First-principles data

Compound	Space group	Case	Method	Remark	Result
FePdSb4	P21/c	(010) surface, 9.5 Å film	HSE	doubtful: the cells may differ in a second way, such as a distortion that only some of them made, so their differences needn't come from the stated change	DOS near E_F (about ±0.2 eV) 0.338 states/eV per atom
Nb5Mo3	P4/mmm	(110) surface, 4.5 Å film	SevenNet-0 (machine-learned potential)	-	specific surface energy 2.43 J m⁻²
Sn5Si	Cmc21	-	r²SCAN	-	G_Hill 22.74 GPa; polycrystalline Young's modulus (Hill) 57.49 GPa; enthalpy of mixing ΔH_mix with respect to pure Cmcm silicon and Cmcm tin 67.61 meV atom⁻¹; Poisson's ratio (Voigt–Reuss–Hill average) 0.264; H_V (empirical estimate) 3.434 GPa; aggregate compressional wave velocity V_P 3.804 km/s
intermetallic VSn	I4/mmm	-	GGA-PBEsol	-	DOS near E_F (about ±0.2 eV) 0.742 states/eV per atom; Fermi velocity averaged over the Fermi surface 3.092 10⁵ m/s